Relaxed structures from a DFT study of Sn on Hf's site next to Sr on Hf's site in HfO2 (P21/c)

They can include metastable forms and reference structures, such as a clean host or a free molecule. Learned potentials proposed many of the starting structures, and made any amorphous part.

A periodic cell (Hf46O96SnSr, charge -2), relaxed in HSE06:
144
Lattice="-4.2463 10.3485 -5.2284 4.2463 10.3485 5.2284 11.134 -5.1742 -5.2284" pbc="T T T"
Hf 7.746 7.512 -8.962
O 5.946 6.564 -8.158
O 6.663 4.006 -7.704
O 6.66 9.136 -7.746
O 8.521 1.709 -7.052
O 8.192 6.76 -7.133
O 3.363 6.908 -7.029
Hf 5.096 2.807 -6.765
Hf 5.142 7.949 -6.798
Hf -0.035 7.954 -6.761
Hf 7.327 0.223 -6.317
Hf 2.213 5.398 -6.313
Hf 2.222 10.547 -6.305
Hf 7.333 10.583 -6.293
Sn 7.365 5.263 -6.205
O 9.023 -0.887 -6.025
O 3.934 4.312 -6.025
O 9.111 4.269 -5.983
O -1.195 9.449 -6.04
O 3.932 9.459 -6.025
O 9.027 9.684 -5.97
O 10.916 -3.854 -5.395
O 5.787 6.449 -5.378
O 0.647 11.67 -5.366
O 5.75 1.333 -5.343
O 10.889 1.302 -5.347
O 0.649 6.507 -5.339
O 5.739 11.693 -5.331
O 10.902 11.712 -5.332
O 11.04 6.341 -5.165
O 6.26 3.818 -5.116
O 1.123 9.008 -5.105
O 6.242 8.993 -5.12
O -2.149 11.207 -4.454
O 8.082 0.894 -4.445
O 2.958 6.039 -4.416
O 8.125 6.041 -4.402
O 2.971 11.215 -4.438
O 8.03 11.253 -4.35
Hf 4.673 10.125 -4.155
Hf 9.787 10.159 -4.151
Hf 9.793 -0.213 -4.142
Hf 4.664 4.959 -4.142
Hf 9.867 4.95 -4.1
Hf -0.437 10.116 -4.143
Hf 9.768 15.347 -4.147
Hf 6.909 2.358 -3.689
Hf 12.044 2.354 -3.699
Hf 1.773 7.547 -3.687
Hf 6.918 7.543 -3.715
Hf 12.042 7.551 -3.693
Hf 1.772 12.722 -3.696
Hf 6.874 12.741 -3.688
Hf 12.043 12.73 -3.712
O -1.727 13.835 -3.6
O 8.542 -1.643 -3.399
O 3.512 3.434 -3.445
O 8.611 3.455 -3.399
O -1.632 8.647 -3.391
O 3.493 8.632 -3.41
O 8.624 8.625 -3.425
O 3.536 13.777 -3.432
O 8.61 13.823 -3.407
O 5.329 6.432 -2.751
O 0.359 11.455 -2.785
O 5.337 1.248 -2.735
O 10.439 1.286 -2.743
O 0.21 6.404 -2.725
O 10.442 6.449 -2.675
O 5.327 11.598 -2.721
O 10.456 11.652 -2.727
O 5.309 16.774 -2.723
O 0.809 14.339 -2.617
O 5.772 -1.26 -2.487
O 0.703 3.907 -2.505
O 5.81 3.922 -2.521
O 10.932 3.935 -2.493
O 0.699 9.015 -2.469
O 5.812 9.088 -2.507
O 10.91 9.104 -2.457
O 5.811 14.284 -2.489
O 2.53 1.71 -1.821
O 7.642 1.703 -1.811
O 12.73 1.779 -1.787
O 2.527 6.883 -1.816
O 7.624 6.9 -1.811
O 12.777 6.889 -1.812
O 2.541 12.068 -1.8
O 7.618 12.095 -1.779
O 2.503 17.209 -1.828
Hf -0.888 2.815 -1.533
Hf 4.246 2.795 -1.536
Hf 9.358 2.801 -1.53
Hf -0.872 7.949 -1.515
Hf 4.248 7.964 -1.53
Hf 9.354 7.983 -1.519
Sr -0.961 13.03 -1.479
Hf 4.234 13.152 -1.523
Hf 1.348 0.212 -1.093
Hf 1.346 5.376 -1.087
Hf 6.454 5.382 -1.093
Hf 11.569 5.408 -1.079
Hf 1.375 10.544 -1.073
Hf 6.456 10.562 -1.092
Hf 1.292 15.696 -1.096
O 3.088 4.333 -0.868
O 8.175 4.306 -0.808
O 13.293 4.329 -0.81
O 3.081 9.457 -0.793
O 8.177 9.493 -0.81
O 3.058 14.655 -0.803
O 4.896 6.501 -0.123
O 9.975 6.52 -0.102
O 4.912 11.684 -0.119
O 0.19 3.849 0.079
O 5.374 3.818 0.062
O 10.483 3.852 0.111
O 0.268 8.957 0.124
O 5.386 9.007 0.111
O 10.472 9.025 0.132
O 5.369 14.195 0.116
O 0.231 19.381 0.125
O 0.327 14.279 0.243
O 7.19 6.03 0.798
O 12.261 6.048 0.79
O 2.085 6.066 0.784
O 7.192 11.203 0.812
O 2.198 11.28 0.795
O 2.111 16.448 0.785
Hf 3.787 4.907 1.092
Hf 8.911 4.961 1.086
Hf 3.819 10.131 1.095
Hf 8.906 10.129 1.094
Hf 3.789 15.313 1.077
Hf 5.999 7.519 1.533
Hf 11.126 7.562 1.542
Hf 6.022 12.72 1.523
O 7.727 8.613 1.801
O 2.614 8.652 1.819
O 2.63 13.829 1.829
O 4.399 6.446 2.506
O 4.473 11.602 2.493
O 4.935 9.085 2.734
Hf 3.345 7.988 3.712

A periodic cell (Hf46O96SnSr, charge -2), relaxed in DD-r2SCAN (22% exact exchange):
144
Lattice="-4.2408 10.328 -5.2028 4.2408 10.328 5.2028 11.0645 -5.164 -5.2028" pbc="T T T"
Hf 7.682 7.5 -8.916
O 5.89 6.537 -8.106
O 6.619 3.998 -7.672
O 6.614 9.118 -7.715
O 8.105 6.78 -7.069
O 8.444 1.731 -6.995
O 3.314 6.916 -6.974
Hf 5.101 7.929 -6.761
Hf 5.055 2.798 -6.731
Hf -0.05 7.937 -6.727
Hf 7.272 0.219 -6.285
Hf 2.184 5.384 -6.282
Hf 2.193 10.524 -6.275
Hf 7.279 10.557 -6.265
Sn 7.309 5.254 -6.177
O 8.979 -0.862 -6.016
O 3.914 4.325 -6.015
O 9.063 4.289 -5.978
O -1.188 9.454 -6.031
O 3.912 9.463 -6.014
O 8.992 9.702 -5.969
O 10.841 -3.843 -5.361
O 5.7 1.334 -5.31
O 10.815 1.305 -5.315
O 5.738 6.437 -5.345
O 0.626 6.497 -5.307
O 0.624 11.649 -5.334
O 5.692 11.673 -5.3
O 10.83 11.695 -5.297
O 6.224 3.81 -5.097
O 10.967 6.332 -5.136
O 1.111 8.989 -5.085
O 6.206 8.973 -5.102
O 8.014 0.87 -4.403
O 2.916 6.004 -4.374
O 8.055 6.004 -4.363
O -2.168 11.16 -4.409
O 2.932 11.174 -4.398
O 7.958 11.197 -4.304
Hf 9.737 -0.209 -4.122
Hf 9.806 4.944 -4.081
Hf 4.632 4.952 -4.121
Hf -0.444 10.1 -4.121
Hf 4.643 10.109 -4.134
Hf 9.73 10.143 -4.13
Hf 9.712 15.317 -4.129
Hf 6.863 2.357 -3.672
Hf 11.974 2.354 -3.679
Hf 1.754 7.535 -3.67
Hf 6.873 7.53 -3.699
Hf 11.972 7.539 -3.674
Hf 1.752 12.7 -3.677
Hf 6.831 12.717 -3.671
Hf 11.971 12.711 -3.691
O -1.706 13.78 -3.608
O 8.508 -1.662 -3.401
O 3.503 3.403 -3.448
O 8.576 3.425 -3.404
O -1.617 8.609 -3.393
O 3.483 8.593 -3.413
O 8.592 8.582 -3.434
O 3.522 13.731 -3.433
O 8.576 13.769 -3.411
O 0.345 11.431 -2.766
O 5.297 1.243 -2.715
O 10.376 1.279 -2.723
O 0.196 6.39 -2.705
O 5.29 6.416 -2.731
O 10.378 6.432 -2.658
O 5.288 11.573 -2.703
O 10.391 11.623 -2.708
O 5.271 16.738 -2.704
O 0.804 14.314 -2.605
O 5.745 -1.255 -2.48
O 0.701 3.903 -2.498
O 5.783 3.916 -2.514
O 10.878 3.929 -2.487
O 0.696 9.001 -2.463
O 5.785 9.072 -2.501
O 10.857 9.086 -2.451
O 5.783 14.257 -2.483
O 2.498 1.73 -1.791
O 7.585 1.723 -1.784
O 12.644 1.804 -1.756
O 2.496 6.892 -1.787
O 7.569 6.908 -1.785
O 12.695 6.897 -1.783
O 2.51 12.065 -1.772
O 2.474 17.197 -1.8
O 7.561 12.094 -1.75
Hf -0.885 2.806 -1.525
Hf 4.223 2.787 -1.527
Hf 9.311 2.792 -1.522
Hf -0.871 7.933 -1.506
Hf 4.226 7.946 -1.522
Hf 9.307 7.963 -1.513
Sr -0.963 13.005 -1.468
Hf 4.211 13.124 -1.515
Hf 1.337 0.209 -1.086
Hf 1.337 5.363 -1.08
Hf 6.419 5.369 -1.089
Hf 11.509 5.394 -1.074
Hf 1.363 10.521 -1.068
Hf 6.421 10.538 -1.088
Hf 1.283 15.664 -1.089
O 3.089 4.35 -0.885
O 8.15 4.319 -0.824
O 13.243 4.343 -0.826
O 3.082 9.461 -0.808
O 8.153 9.497 -0.827
O 3.056 14.648 -0.816
O 4.867 6.49 -0.115
O 9.922 6.51 -0.096
O 4.882 11.662 -0.113
O 0.198 3.84 0.075
O 5.356 3.809 0.058
O 10.44 3.841 0.106
O 0.274 8.94 0.118
O 5.37 8.986 0.104
O 10.43 9.006 0.126
O 5.352 14.165 0.11
O 0.239 19.341 0.118
O 0.334 14.249 0.237
O 2.064 6.031 0.802
O 7.146 5.999 0.811
O 12.19 6.012 0.806
O 2.177 11.235 0.813
O 7.145 11.158 0.827
O 2.091 16.398 0.802
Hf 3.777 4.903 1.087
Hf 8.874 4.954 1.082
Hf 3.809 10.114 1.09
Hf 8.869 10.112 1.089
Hf 3.777 15.286 1.073
Hf 5.975 7.508 1.526
Hf 11.077 7.55 1.534
Hf 5.998 12.698 1.514
O 2.624 8.612 1.791
O 7.713 8.575 1.773
O 2.638 13.781 1.802
O 4.381 6.432 2.501
O 4.454 11.578 2.487
O 4.927 9.07 2.716
Hf 3.342 7.969 3.694

A periodic cell (Hf46O96SnSr, charge -2), relaxed in r2SCAN:
144
Lattice="-4.2421 10.3633 -5.2226 4.2421 10.3633 5.2226 11.0983 -5.1817 -5.2226" pbc="T T T"
Hf 7.715 7.522 -8.952
O 5.917 6.551 -8.132
O 6.646 4.004 -7.707
O 6.644 9.151 -7.743
O 8.141 6.817 -7.094
O 8.475 1.738 -7.018
O 3.335 6.94 -6.999
Hf 5.075 2.809 -6.756
Hf -0.038 7.969 -6.751
Hf 5.126 7.961 -6.786
Hf 7.297 0.225 -6.311
Hf 2.197 5.408 -6.308
Hf 2.207 10.565 -6.301
Hf 7.304 10.598 -6.29
Sn 7.332 5.278 -6.206
O -1.183 9.488 -6.056
O 9.008 -0.863 -6.042
O 3.93 4.341 -6.041
O 9.101 4.308 -6.004
O 3.93 9.495 -6.042
O 9.02 9.735 -5.992
O 10.87 -3.854 -5.381
O 5.751 6.464 -5.361
O 0.63 11.691 -5.356
O 5.717 1.337 -5.333
O 10.845 1.309 -5.337
O 0.632 6.52 -5.329
O 5.709 11.714 -5.323
O 10.86 11.735 -5.32
O 11 6.353 -5.157
O 6.245 3.82 -5.116
O 1.126 9.019 -5.103
O 6.232 9.004 -5.12
O 8.04 0.87 -4.417
O 2.93 6.024 -4.388
O 8.084 6.028 -4.375
O -2.164 11.198 -4.422
O 2.948 11.211 -4.412
O 7.985 11.236 -4.318
Hf 9.768 -0.214 -4.136
Hf 4.649 4.965 -4.134
Hf 9.839 4.957 -4.094
Hf -0.437 10.128 -4.136
Hf 4.661 10.139 -4.149
Hf 9.76 10.173 -4.144
Hf 9.741 15.364 -4.143
Hf 6.884 2.36 -3.688
Hf 12.006 2.356 -3.695
Hf 1.763 7.556 -3.686
Hf 6.893 7.552 -3.713
Hf 12.005 7.561 -3.689
Hf 1.761 12.739 -3.695
Hf 12.003 12.748 -3.707
Hf 6.847 12.756 -3.687
O -1.705 13.828 -3.624
O 3.513 3.414 -3.463
O 8.534 -1.673 -3.42
O 8.6 3.436 -3.421
O -1.617 8.637 -3.409
O 3.495 8.621 -3.429
O 8.615 8.613 -3.448
O 3.535 13.777 -3.448
O 8.596 13.816 -3.427
O 0.348 11.471 -2.779
O 5.31 1.246 -2.728
O 10.4 1.284 -2.736
O 0.198 6.411 -2.717
O 5.302 6.438 -2.742
O 10.402 6.455 -2.67
O 5.299 11.611 -2.715
O 10.415 11.661 -2.721
O 5.284 16.795 -2.716
O 0.816 14.365 -2.615
O 5.766 -1.258 -2.488
O 0.711 3.917 -2.505
O 5.803 3.931 -2.522
O 10.911 3.944 -2.494
O 0.705 9.032 -2.471
O 5.806 9.104 -2.509
O 10.889 9.118 -2.458
O 5.803 14.307 -2.491
O 2.508 1.737 -1.795
O 7.607 1.73 -1.788
O 12.678 1.81 -1.761
O 2.506 6.916 -1.792
O 7.59 6.933 -1.789
O 12.728 6.923 -1.786
O 2.518 12.109 -1.776
O 7.581 12.134 -1.755
O 2.484 17.256 -1.804
Hf -0.883 2.822 -1.528
Hf 4.237 2.801 -1.532
Hf 9.336 2.807 -1.528
Hf -0.868 7.964 -1.511
Hf 4.241 7.977 -1.526
Hf 9.332 7.996 -1.516
Sr -0.954 13.055 -1.475
Hf 4.225 13.174 -1.519
Hf 1.34 0.214 -1.092
Hf 1.341 5.386 -1.087
Hf 6.434 5.392 -1.095
Hf 11.536 5.418 -1.08
Hf 1.368 10.56 -1.073
Hf 6.434 10.578 -1.093
Hf 1.286 15.723 -1.095
O 3.096 4.364 -0.89
O 8.168 4.334 -0.83
O 13.273 4.358 -0.833
O 3.089 9.494 -0.814
O 8.17 9.529 -0.832
O 3.064 14.699 -0.822
O 4.874 6.513 -0.117
O 9.94 6.534 -0.098
O 4.889 11.703 -0.115
O 5.373 3.822 0.06
O 0.202 3.854 0.078
O 10.467 3.854 0.107
O 0.28 8.969 0.121
O 5.386 9.016 0.106
O 10.457 9.036 0.128
O 5.367 14.212 0.113
O 0.243 19.407 0.119
O 0.339 14.297 0.24
O 7.162 6.018 0.817
O 12.218 6.032 0.811
O 2.069 6.051 0.807
O 7.161 11.195 0.833
O 2.183 11.273 0.82
O 2.097 16.452 0.808
Hf 3.787 4.915 1.091
Hf 8.894 4.967 1.087
Hf 3.817 10.143 1.097
Hf 8.889 10.142 1.095
Hf 3.786 15.334 1.079
Hf 5.985 7.529 1.53
Hf 11.097 7.571 1.538
Hf 6.006 12.737 1.519
O 2.626 8.641 1.795
O 7.726 8.604 1.777
O 2.642 13.826 1.807
O 4.383 6.453 2.509
O 4.456 11.616 2.496
O 4.938 9.101 2.728
Hf 3.346 8.001 3.71
